First-principles data

| crystal | functional | remark | log10 of an upper bound on the high-pressure rate constant in s⁻¹ at 200 °C | log10 of an upper bound on the high-pressure rate constant in s⁻¹ at 300 °C | log10 of an upper bound on the high-pressure rate constant in s⁻¹ at 400 °C |
|---|---|---|---|---|---|
| gas-phase reaction SbMe2(OEt) → SbMe2 + OEt | a collision-limit estimate on ωB97M-V//PBE0-D3(BJ) | not checked against measurements | -12.1 | -6.6 | -2.7 |